Simulation summary

Compound; Symmetry; Case; Theory; Remark; Result
tetragonal ZrMnFeP₂; I4̄m2; Ti_Zr, substituted fraction x = 1/5; r2SCAN+SOC; -; ΔE_sub 1.0 eV
triclinic Li₆Nb₂O₇; P1̄; -; HSE06; -; "computed largest energy gap near the Fermi level 2.425 eV; computed energy of the lowest unoccupied state relative to the highest occupied state 1.316 eV"
hexagonal KCdCO₃F; P6̄c2; neutral V_Cd, 42-atom cell, chemical potentials of the pure elements; r2SCAN; -; energy of formation 5.8 eV
orthorhombic TiB; Pnma; Ga_B, 12.5% Ga doping; r2SCAN+rVV10; -; D(E) averaged from about 0.4 eV below to about 0.4 eV above EF 0.475 states/eV per atom
orthorhombic YSc₂InN₄; Pmmm; Ga_In, substituted fraction x = 1/4; optB88-vdW; -; ΔE_sub -0.4 eV
orthorhombic ScZnIn₂(001) surface; Cmcm; slab thickness = 12.4 Å; LDA; -; computed VBM–CBM gap 0.0 eV
tetragonal La₂FeIn₈; P4/mmm; Mn_Fe, substituted fraction x = 1/4; r2SCAN+rVV10; not the ground state; ΔE_sub -0.5 eV
monoclinic MgAu₂O₄; C2/c; neutral V_Au, 28-atom supercell; HSE06; -; "average outward displacement of the defect's nearest neighbors 0.182 Å; largest displacement magnitude among host-lattice atoms 0.527 Å"
Ca2Pb2Te3S; I4/mmm; -; PBEsol; -; "hole conductivity effective mass (directional harmonic mean) 0.128 m0; GH 25.06 GPa; VRH-averaged elastic modulus E 63.64 GPa; largest normal-mode wavenumber at the simulation cell's Brillouin-zone center 200.0 cm-1; Voigt-Reuss-Hill Poisson ratio ν_VRH 0.270; vL (polycrystal) 3.594 km/s"
monoclinic TaTi₅O₁₂; C2/m; neutral V_O (site 2 of 5), 36-atom supercell; r2SCAN; -; "average outward displacement of the defect's nearest neighbors 0.304 Å; largest displacement magnitude among host-lattice atoms 0.317 Å"
tetragonal FePt₂(001) surface; I4/mmm; slab thickness = 11.3 Å; PBEsol+DMFT; -; "largest local d moment surviving at long times in the paramagnet 2.691 μB; max. instantaneous d moment 2.894 μB"
orthorhombic Mo₃VTe₈; Imm2; neutral Mo_Te (site 3 of 4), 24-atom cell, chemical potentials of the pure elements; PET-OMat-S (machine-learned potential); doubtful: it includes the strain energy of another functional's geometry; energy of formation 4.0 eV
triclinic Ag₃PO₄; P1̄; Ge_P, substituted fraction x = 1/4; r2SCAN; -; "lattice parameter a 4.969 Å; length of lattice vector b 5.538 Å; lattice parameter c 9.365 Å; avg. dopant–NN distance (4 neighbors) 1.764 Å; relative change in mean atomic volume 0.306 %"
tetragonal ordered KCaP₀.₅As₀.₅; P4mm; neutral Hᵢ, 24-atom supercell; r2SCAN; -; largest displacement magnitude among host-lattice atoms 0.510 Å
orthorhombic TiCoAs; Pnma; vanadium substitutional on Ti, substituted fraction x = 1/8; HSEsol; -; "D(E) averaged from about 0.4 eV below to about 0.4 eV above EF 0.335 states/eV per atom; spin polarization near the Fermi level -11.82 %; net spin magnetic moment per cell 3.565 μB; max. atomic spin moment ms 1.283 μB"
trigonal Co₂BiO₆; P3̄1m; -; HISS; -; computed VBM–CBM gap 0.0 eV